Relaxed structures from a DFT study of an O vacancy near the interface of SiO2 on the polar faces of 4H-SiC (model 3)

They can include metastable forms and reference structures, such as a clean host or a free molecule. Learned potentials proposed many of the starting structures, and made any amorphous part.

A periodic cell (C182H16O123Si238, charge +2), relaxed in HSE06:
559
Lattice="10.6704 11.089 0 -11.524 11.089 0 -0.2774 0.1456 26.3739" pbc="T T T"
C 4.124 4.501 0.606
C 3.269 7.494 0.597
C 3.686 15.587 0.634
C 2.846 18.572 0.602
C -0.971 3.016 0.735
C 1.153 5.223 0.75
C -5.589 9.641 0.692
C 5.505 9.655 0.687
C -3.494 11.877 0.686
C 7.605 11.884 0.673
C -6.495 12.616 0.707
C 4.596 12.619 0.715
C -1.396 14.104 0.744
C -4.385 14.857 0.684
C 6.695 14.854 0.692
C 0.036 0.055 0.755
C 1.955 2.185 0.75
C -1.805 5.97 0.794
C -4.791 6.708 0.779
C 6.311 6.716 0.767
C 0.33 8.175 0.8
C -2.587 8.981 0.82
C 8.509 8.981 0.824
C -8.686 10.413 0.84
C 2.406 10.416 0.84
C -0.393 11.147 0.76
C 1.527 13.276 0.763
C 0.723 16.312 0.763
C -2.23 17.059 0.807
C -0.095 19.263 0.803
Si -7.811 13.843 1.236
Si 0.724 3.5 1.34
Si -2.255 4.244 1.322
Si 2.864 5.744 1.265
Si -6.089 7.94 1.315
Si 5.009 7.948 1.303
Si -6.911 10.885 1.286
Si 4.181 10.89 1.29
Si -1.756 12.356 1.285
Si 9.344 12.356 1.28
Si -4.789 13.119 1.315
Si 6.305 13.117 1.318
Si 3.282 13.842 1.254
Si -2.676 15.334 1.333
Si -5.674 16.074 1.306
Si 5.414 16.072 1.322
Si 2.432 16.832 1.284
Si -0.109 6.457 1.37
Si -3.073 7.206 1.353
Si 2.024 8.664 1.381
Si -0.872 9.448 1.413
Si -3.924 10.182 1.375
Si 7.175 10.188 1.369
Si 0.296 14.589 1.351
Si -0.535 17.548 1.381
Si -3.497 18.296 1.358
Si 1.601 19.749 1.381
Si -1.297 20.537 1.414
Si -9.899 11.636 1.626
Si 1.194 11.637 1.631
C 0.745 3.499 3.232
C -2.247 4.237 3.217
C 2.883 5.731 3.177
C -3.084 7.216 3.237
C -6.092 7.941 3.21
C 5.007 7.943 3.2
C -3.934 10.162 3.247
C 7.164 10.164 3.242
C -6.931 10.888 3.202
C 4.164 10.889 3.205
C -1.798 12.366 3.209
C 9.3 12.365 3.204
C -4.799 13.112 3.204
C 6.297 13.11 3.206
C -7.803 13.851 3.165
C 3.291 13.85 3.179
C 0.317 14.589 3.243
C -2.672 15.327 3.226
C -5.666 16.07 3.197
C 5.427 16.069 3.208
C 2.453 16.821 3.193
C -3.51 18.306 3.241
C -0.101 6.459 3.253
C 2.036 8.667 3.267
C -0.924 9.427 3.29
C -0.527 17.55 3.264
C 1.611 19.756 3.268
C -1.349 20.516 3.291
C -9.911 11.633 3.417
C 1.184 11.633 3.422
Si 2.457 4.001 3.823
Si -3.525 5.474 3.837
Si 4.582 6.216 3.827
Si -4.378 8.432 3.85
Si 6.721 8.434 3.847
Si -5.226 11.388 3.846
Si 5.872 11.386 3.846
Si -3.089 13.599 3.839
Si 8.01 13.598 3.835
Si -6.09 14.345 3.817
Si 5.006 14.344 3.823
Si 2.028 15.092 3.835
Si -3.951 16.565 3.84
Si 4.152 17.305 3.839
Si 0.308 1.793 3.905
Si -0.536 4.735 3.855
Si 1.608 6.943 3.865
Si -1.375 7.696 3.876
Si -7.358 9.171 3.864
Si 3.741 9.169 3.858
Si 0.764 9.886 3.944
Si -2.222 10.653 3.873
Si 8.877 10.653 3.872
Si -8.181 12.138 3.884
Si 2.914 12.137 3.888
Si -0.121 12.884 3.909
Si -0.962 15.827 3.866
Si 1.18 18.035 3.877
Si -1.801 18.787 3.883
Si 0.339 20.976 3.946
C 2.461 3.998 5.729
C -3.523 5.473 5.734
C 4.586 6.215 5.726
C -4.379 8.428 5.745
C 6.72 8.428 5.742
C -5.226 11.384 5.742
C 5.873 11.381 5.741
C -3.09 13.601 5.739
C 8.007 13.599 5.735
C -6.083 14.344 5.72
C 5.012 14.342 5.724
C 2.032 15.089 5.74
C -3.948 16.564 5.738
C 4.156 17.305 5.736
C 0.318 1.786 5.785
C -0.528 4.736 5.75
C 1.609 6.948 5.759
C -1.381 7.693 5.768
C -7.36 9.174 5.76
C 3.739 9.172 5.755
C 0.758 9.9 5.819
C -2.232 10.648 5.767
C 8.867 10.646 5.766
C -8.196 12.134 5.772
C 2.9 12.133 5.776
C -0.11 12.877 5.791
C -0.954 15.829 5.762
C 1.182 18.041 5.77
C -1.806 18.784 5.774
C 0.332 20.99 5.82
Si -2.236 4.24 6.348
Si -4.803 13.11 6.348
Si 6.296 13.109 6.344
Si -5.66 16.071 6.343
Si 5.436 16.071 6.344
Si 0.756 3.511 6.376
Si 2.887 5.716 6.362
Si -0.098 6.46 6.373
Si -3.093 7.197 6.357
Si -6.086 7.937 6.367
Si 5.015 7.934 6.361
Si 2.041 8.665 6.394
Si -0.958 9.413 6.399
Si 7.156 10.147 6.365
Si -3.946 10.15 6.364
Si -6.928 10.894 6.38
Si 4.172 10.892 6.373
Si -9.914 11.641 6.4
Si 1.181 11.642 6.394
Si -1.816 12.374 6.378
Si 9.285 12.372 6.378
Si -7.784 13.861 6.363
Si 3.312 13.862 6.365
Si 0.328 14.603 6.384
Si -2.662 15.331 6.356
Si 2.457 16.81 6.376
Si -0.524 17.554 6.389
Si -3.517 18.288 6.364
Si 1.612 19.76 6.408
Si -1.382 20.504 6.409
C -2.228 4.243 8.233
C -3.088 7.196 8.242
C -4.803 13.104 8.236
C 6.292 13.104 8.23
C -7.79 13.858 8.248
C -2.653 15.334 8.243
C -5.662 16.071 8.233
C 5.433 16.07 8.233
C 0.761 3.509 8.268
C 2.882 5.717 8.256
C -0.093 6.467 8.266
C -6.089 7.933 8.258
C 5.012 7.93 8.253
C 2.036 8.669 8.288
C -0.958 9.417 8.296
C -3.945 10.143 8.257
C 7.156 10.137 8.256
C -6.936 10.891 8.265
C 4.164 10.889 8.259
C -9.92 11.642 8.297
C 1.176 11.641 8.296
C -1.811 12.369 8.259
C 9.289 12.366 8.256
C 3.304 13.858 8.252
C 0.332 14.6 8.279
C 2.453 16.811 8.27
C -0.517 17.562 8.283
C -3.51 18.29 8.25
C 1.607 19.764 8.299
C -1.38 20.507 8.303
Si -4.37 14.839 8.83
Si 6.728 14.838 8.825
Si 2.041 2.279 8.912
Si -0.951 2.999 8.864
Si 4.153 4.483 8.877
Si 1.18 5.232 8.896
Si -1.801 5.973 8.864
Si -4.795 6.708 8.856
Si 6.31 6.708 8.858
Si 3.312 7.427 8.894
Si 0.326 8.185 8.909
Si -2.667 8.909 8.892
Si -5.657 9.656 8.879
Si 5.447 9.653 8.872
Si -8.641 10.402 8.914
Si 2.461 10.398 8.886
Si -0.542 11.148 8.906
Si 10.563 11.144 8.925
Si -3.515 11.871 8.864
Si 7.583 11.867 8.854
Si -6.521 12.622 8.868
Si 4.577 12.623 8.86
Si 1.611 13.373 8.905
Si -1.38 14.09 8.873
Si 3.724 15.576 8.879
Si 0.751 16.326 8.912
Si -2.225 17.067 8.876
Si 2.877 18.53 8.914
Si -0.098 19.285 8.942
Si -3.08 20.002 8.914
C -0.95 2.988 10.745
C -3.939 3.75 10.691
C -4.788 6.709 10.735
C -3.511 11.858 10.749
C 7.575 11.855 10.728
C -4.365 14.84 10.695
C -5.206 17.801 10.738
C -0.115 0.064 10.838
C 4.144 4.485 10.773
C 1.175 5.237 10.799
C -1.783 5.978 10.751
C 3.308 7.417 10.809
C 0.331 8.199 10.835
C -2.666 8.892 10.807
C -5.657 9.649 10.767
C 5.44 9.647 10.764
C -8.643 10.408 10.811
C 2.456 10.399 10.789
C -0.548 11.151 10.831
C -6.527 12.621 10.755
C 4.563 12.62 10.751
C -9.479 13.376 10.822
C 1.614 13.377 10.832
C -1.377 14.077 10.761
C 3.712 15.574 10.777
C 0.745 16.323 10.819
C -2.207 17.07 10.763
C 2.869 18.526 10.822
C -3.07 19.991 10.831
C -0.091 19.299 10.865
Si -2.219 4.239 11.293
Si -5.227 4.981 11.291
Si -4.803 13.11 11.281
Si 6.296 13.107 11.267
Si -2.651 15.337 11.3
Si -5.653 16.072 11.293
Si 0.737 3.511 11.399
Si -0.093 6.462 11.437
Si -3.086 7.143 11.414
Si -6.078 7.917 11.38
Si 5.029 7.914 11.373
Si 2.061 8.672 11.396
Si -0.982 9.418 11.412
Si -3.952 10.138 11.376
Si 7.156 10.137 11.375
Si -6.928 10.891 11.389
Si 4.175 10.889 11.368
Si -9.92 11.65 11.434
Si 1.178 11.646 11.367
Si -1.852 12.39 11.446
Si 9.24 12.379 11.417
Si 0.3 14.602 11.418
Si -3.501 18.246 11.427
Si 2.869 5.689 11.458
Si -9.049 8.702 11.487
Si -7.764 13.864 11.46
Si 3.336 13.868 11.452
Si 2.444 16.802 11.454
Si -0.516 17.571 11.456
Si -1.376 20.528 11.51
C -2.193 4.254 13.117
C -4.802 13.087 13.093
C 6.283 13.085 13.079
C -2.623 15.346 13.122
C -5.673 16.081 13.108
C 5.422 16.073 13.107
C 0.707 3.523 13.281
C -3.08 7.098 13.34
C -6.069 7.883 13.255
C 5.022 7.884 13.25
C -3.955 10.109 13.253
C 7.134 10.112 13.253
C -6.903 10.886 13.277
C 4.182 10.884 13.271
C 1.18 11.648 13.317
C -9.92 11.687 13.318
C 9.181 12.394 13.347
C 0.278 14.596 13.32
C 2.86 5.678 13.423
C -0.068 6.483 13.362
C -9.016 8.734 13.424
C 2.092 8.697 13.38
C -0.989 9.435 13.406
C -1.883 12.403 13.426
C -7.727 13.874 13.441
C 2.441 16.792 13.399
C -0.488 17.584 13.377
C -3.5 18.198 13.354
C 3.352 13.87 13.46
C -1.373 20.556 13.475
Si 0.753 9.906 13.595
Si 0.237 1.803 13.837
Si -2.814 2.654 13.84
Si 4.629 6.139 13.849
Si -4.361 8.347 13.829
Si 6.74 8.354 13.827
Si -5.198 11.424 13.773
Si 5.902 11.426 13.758
Si -0.59 4.752 13.88
Si -3.566 5.258 13.859
Si 3.869 9.161 13.948
Si -8.164 12.117 13.914
Si 2.934 12.106 13.867
Si -0.15 12.876 13.906
Si -3.253 13.762 13.87
Si -5.879 14.395 13.875
Si 5.229 14.394 13.876
Si -1.028 15.868 13.875
Si -3.995 16.362 13.865
Si 4.206 17.233 13.852
Si 2.388 3.911 14.026
Si 1.636 6.974 14.013
Si -1.401 7.651 13.978
Si -7.239 9.164 13.961
Si -2.338 10.666 13.993
Si 8.773 10.668 13.989
Si 1.968 15.067 13.99
Si 1.222 18.103 14.027
Si -1.813 18.781 14.006
Si -10.292 10.005 14.064
C -3.934 3.728 15.087
C -4.371 14.836 15.095
O 0.078 1.903 15.446
O -5.032 11.635 15.386
O 5.976 11.645 15.381
O -0.903 4.854 15.509
O 4.843 5.954 15.459
H -1.402 7.696 15.459
O -4.38 8.23 15.45
O 6.698 8.258 15.452
O -8.101 11.937 15.535
O 2.932 11.885 15.543
O 0.055 12.821 15.549
O -1.363 15.947 15.499
O 4.403 16.995 15.463
H -1.833 18.747 15.489
O 1.759 7.281 15.636
O -6.852 9.128 15.589
O 4.211 9.149 15.584
O -2.609 10.634 15.63
O 8.428 10.698 15.62
O 1.645 14.935 15.641
O 2.053 3.652 15.656
O -10.09 10.262 15.706
O 1.353 18.296 15.663
H -3.921 3.727 16.171
H -4.378 14.837 16.179
Si 7.083 11.108 16.439
Si 1.016 2.672 16.507
Si -5.533 8.715 16.48
Si 5.545 8.736 16.474
Si -3.963 11.068 16.456
Si 0.683 13.956 16.517
Si -9.132 11.272 16.589
Si 2.523 11.933 17.026
Si -0.583 4.917 17.095
Si 4.693 6.051 17.055
Si -1.064 16.039 17.081
Si 4.271 17.108 17.063
Si 1.852 6.815 17.191
Si 1.43 17.868 17.223
O -4.777 9.915 17.266
O 6.266 9.956 17.259
O -9.825 12.557 17.318
O 0.569 5.949 17.449
O -0.483 14.555 17.435
O 0.033 3.479 17.503
O 3.15 5.92 17.455
O -5.861 7.492 17.483
O 5.202 7.534 17.49
O -3.562 12.239 17.471
O 7.419 12.296 17.454
O 0.152 16.974 17.467
O 2.737 16.976 17.492
O 1.684 13.14 17.554
O -8.389 10.548 17.809
O -6.053 15.945 17.774
O 5.033 15.889 17.787
O -1.754 5.508 18.048
O 2.859 10.777 17.993
O -2.223 16.637 18.026
O 1.818 7.944 18.355
O 1.388 18.949 18.417
Si -3.907 12.749 18.948
O -4.496 14.252 18.927
Si 7.173 12.741 18.966
O 6.629 14.262 19.018
Si -5.799 15.177 19.172
Si 5.317 15.186 19.214
O -0.556 7.669 19.431
Si -8.521 10.552 19.423
O -1.008 18.755 19.435
Si -1.462 6.299 19.463
Si -1.894 17.386 19.463
Si 2.616 10.567 19.638
O -7.053 14.262 19.613
Si 0.939 8.236 19.706
O -4.978 11.775 19.68
O 6.079 11.784 19.706
O 8.582 12.613 19.743
O 4.08 14.231 19.679
Si 0.489 19.326 19.728
O -9.94 9.845 19.832
O 1.174 9.864 19.834
O -2.522 12.727 19.785
O -7.267 9.643 19.915
O -2.913 6.739 19.99
O 3.847 9.612 20.009
O -3.334 17.789 20.042
O -8.472 12.048 20.052
O 2.643 12.054 20.248
O -5.088 5.244 20.305
O -5.511 16.293 20.298
O -1.099 16.268 20.339
O -0.681 5.232 20.405
O 5.897 7.85 20.549
O -5.23 7.889 20.486
Si -4.318 6.591 20.766
Si -7.682 13.28 20.751
Si -4.737 17.611 20.805
Si 3.481 13.311 20.885
Si -6.321 8.958 21.032
O 1.444 7.659 21.135
Si 4.83 8.919 21.113
O 0.943 18.736 21.175
Si -5.241 11.705 21.291
Si 5.898 11.696 21.33
Si 8.694 12.71 21.349
Si -2.476 12.808 21.395
O -1.558 3.107 21.737
O -5.503 10.175 21.737
O -6.502 12.637 21.653
O -8.6 14.161 21.737
Si -0.726 4.472 21.832
O 5.635 10.163 21.774
O 4.664 12.644 21.753
O 2.564 14.191 21.846
O -2.108 14.306 21.824
Si -1.158 15.604 21.813
O -7.278 8.156 22.043
O 9.719 11.653 21.986
O -1.409 11.777 22.019
O 7.235 12.325 21.965
O -3.928 12.359 21.972
O 2.814 5.716 22.099
O 3.858 8.132 22.11
O 2.367 16.817 22.113
O -3.986 6.414 22.338
Si 2.499 7.287 22.317
Si 2.05 18.396 22.31
O 0.28 15.234 22.416
O -4.42 17.392 22.377
O 0.717 4.189 22.464
Si 2.319 4.269 22.63
Si 1.865 15.389 22.67
O -1.532 5.417 22.833
O -1.854 16.691 22.762
O 8.787 9.573 23.279
O -2.358 9.675 23.281
Si -2.882 6.004 23.434
Si -3.258 17.041 23.437
Si 9.514 11.011 23.45
Si -1.605 11.096 23.466
O 2.016 7.624 23.859
O 1.612 18.695 23.874
O -11.218 11.03 24.128
O -0.134 11.062 24.128
O 2.748 4.19 24.201
O -2.379 7.296 24.241
O 2.227 15.325 24.256
O -2.932 18.32 24.342
Si -3.013 8.742 24.429
O 8.583 11.866 24.445
Si -3.469 19.809 24.443
O -3.481 5.024 24.538
O 6.446 8.676 24.52
O -2.506 11.962 24.48
O -3.667 15.899 24.474
O -4.614 8.589 24.56
O -6.202 15.31 24.61
O -7.108 9.086 24.702
O 3.953 9.139 24.706
O -5.111 11.062 24.678
O 5.925 11.158 24.691
O -4.48 13.482 24.692
O 6.803 13.567 24.668
O 4.79 15.123 24.651
O 4.061 6.432 24.768
O 3.667 17.476 24.784
Si 3.934 4.848 25.114
Si -7.91 7.717 25.068
Si 3.162 7.758 25.064
Si 3.472 15.9 25.146
Si -5.689 9.645 25.215
Si 5.376 9.712 25.206
Si -3.945 12.073 25.21
Si 7.17 12.1 25.192
Si -4.751 14.96 25.203
Si 6.295 14.971 25.217
Si -10.699 11.484 25.577
Si 0.392 11.495 25.582
O 1.365 1.966 25.726
O 0.94 13.061 25.737
O -2.532 9.412 25.811
O 8.554 9.395 25.813
O -9.352 10.553 25.807
O 1.735 10.557 25.808
H -1.213 3.183 26.012
H 0.819 5.361 26.026
H 6.053 6.866 26.046
H -6.761 12.741 25.983
H 4.321 12.75 25.991
H -1.638 14.275 26.021
H 0.395 16.451 26.039
H -2.052 6.137 26.078
H -5.05 6.85 26.059
H 0.052 8.335 26.078
H -2.475 17.222 26.093
H -0.373 19.418 26.081
